Simulation summary

| crystal | symmetry | system | theory | E_form [eV] |
|---|---|---|---|---|
| Ge4Si3 | R3m, No. 160 | neutral Vac_Si defect (site 2 of 6), supercell size: 42 atoms, chemical potential limit: Ge-rich | SevenNet-0 (machine-learned potential) | 1.52 |
| cadmoselite (cadmium selenide) | - | neutral Vac_Cd defect, supercell size: 36 atoms, chemical potential limit: Cd-rich | GGA-PBEsol | 3.30 |